Calculated properties

Sr4Hf3ZrO12 (P4/m) by MACE-MPA-0+D3(BJ) (machine-learned potential) -> volume 14 Å³/atom